Ca3Mn2O7 [Cmcm, #63] by r2SCAN+U => magnetization M 0.00 μB/atom
NbNiB [Cmcm, #63] by r2SCAN => Nb 4d partial density of states at the Fermi level per eV per Nb atom 0.56, Ni 3d partial density of states at the Fermi level per eV per Ni atom 0.53, B 2p partial density of states at the Fermi level per eV per B atom 0.062
La5PtAg4 [P4/mmm, #123] by r2SCAN => reflectance trough wavelength 610 nm, R at the reflectance dip 46 %
Sc2RhAl [P4/mmm] by r2SCAN => Sc 3d partial density of states at the Fermi level per eV per Sc atom 0.55, Rh 4d partial density of states at the Fermi level per eV per Rh atom 0.43, Al 3p partial density of states at the Fermi level per eV per Al atom 0.25
C11H16N2O3 [P-1, #2] by r2SCAN+rVV10 => hole band mass in a direction inclined at 15° to [001] 3.1 m0, hole effective mass at 21° from the b axis 11 m0, m_h at 19° to the (100) plane normal 12 m0
MgAgIn [P-6m2, #187] by r2SCAN => Ag–In nearest-neighbor distance 2.74 angstrom, Mg–Ag nearest-neighbor distance 3.17 angstrom
AgBSe2 [Cc, #9] by r2SCAN => bulk modulus B_0 26 GPa
Cs2La2CeO6 [C2/m] by r2SCAN => hole effective mass along a direction 19° from [10−1] 2.0 m0, m_h* (∥ b) 4.2 m0, hole effective mass along a direction 11° from [101] 10 m0
La2InSn [Imma, #74] by r2SCAN => density ρ 7.03 g cm⁻³
Tl4MoF7 [C2/m, #12] by HSE06 => calculated smallest direct gap 2.91 eV
CsHSi2O5 [Pnma] by r2SCAN shifted to the HSE06 gap => lowest photon energy with direct absorption coefficient α_dir ≥ 1 μm⁻¹ 7.38 eV, calculated E_onset − E_g 0.78 eV, lowest photon energy with direct absorption coefficient α_dir ≥ 10 μm⁻¹ 8.66 eV, direct contribution to the absorption coefficient at 589 nm 0.00 per μm, limiting efficiency of a 0.5-micrometre-thick solar cell based on the direct absorption spectrum 0.0 %
Mg3Pd4Au [Pmmm, #47] by r2SCAN => rigidity modulus 48.4 GPa, elastic modulus 128 GPa, Poisson ratio 0.32, density ρ 9.15 g cm⁻³, K 122 GPa, A^U 1.4
YIn2Sn2 [Cmcm, #63] by r2SCAN => average net Bader charge per Y atom 1.53 e, average net Bader charge per In atom -0.07 e, average net Bader charge per Sn atom -0.69 e
La2Co3ZnGe4 [P-4m2, #115] by r2SCAN => magnetization M 0.00 μB/atom
Mg4Pd2Ga3 [C2/m, #12] by r2SCAN => CIELAB lightness 85, CIE a* 1, b* 6, metric chroma C*_ab 6
TmIrGe [Pnma, #62] by r2SCAN => zz component of the Ge electric-field-gradient tensor in its principal axis system 4.57 ×10²¹ V/m², η of the EFG at Ge 0.53, absolute value of eQV_zz/h at the germanium nucleus 21.7 MHz, highest zero-field quadrupole resonance frequency of the Ge nuclei 3.53 MHz
ScPd5Sb [P4/mmm, #123] by r2SCAN (remark: metallic, and in good metals electrons carry most of the heat) => Wiedemann–Franz electronic thermal conductivity at room temperature 46 W/mK, bulk/shear modulus ratio 2.69, longitudinal wave velocity 4.78 km s⁻¹, transverse sound velocity 2.39 km s⁻¹, average acoustic velocity 2.68 km s⁻¹, Debye temperature θ_D 309 K, minimum lattice thermal conductivity κ_min 0.80 W/mK
Ca2Pt4GeSb3 [P-4m2, #115] by r2SCAN => Pt–Sb nearest-neighbor distance 2.59 angstrom, Pt–Ge nearest-neighbor distance 2.60 angstrom, Ca–Sb nearest-neighbor distance 3.42 angstrom
Pd8Sn2P [C2/m, #12] by r2SCAN => interband part of Im ε(ω) at a photon energy of 0.5 eV 47, interband part of Im ε(ω) at a photon energy of 0.75 eV 43, interband part of Im ε(ω) at a photon energy of 1 eV 37, interband part of Im ε(ω) at a photon energy of 1.25 eV 32, interband part of Im ε(ω) at a photon energy of 1.5 eV 26, interband part of Im ε(ω) at a photon energy of 2 eV 17
BaPb(CO3)2 [C2/c, #15] by r2SCAN => average net Bader charge per Ba atom 1.69 e, average net Bader charge per Pb atom 1.55 e, average net Bader charge per C atom 2.32 e, average net Bader charge per O atom -1.32 e
Na3Fe2Se4 [Pnma, #62] by r2SCAN shifted to the HSE06 gap => a-axis refractive index at 589 nm 2.55, real part of the refractive index for E ∥ b at 589 nm 3.01, n_c(589 nm) 2.51
MnAlP [Pnma, #62] by r2SCAN => volume-normalized absorption cross section of a small nanosphere in water (400–700 nm) 9.8 μm²/μm³, volume-normalized absorption cross section of a small nanosphere in water (700–1350 nm) 3.5 μm²/μm³
LiLaHf2N4 [Cmcm, #63] by r2SCAN => hole eff. mass (c direction) 0.44 m0, m_h* (∥ a) 2.1 m0, m_h* (∥ b) 4.6 m0
NASICON-type RbTi2(PO4)3 by r2SCAN => oxygen 2p occupation number per atom 5.0, centroid of the occupied O 2p PDOS (E_VBM = 0) -2.83 eV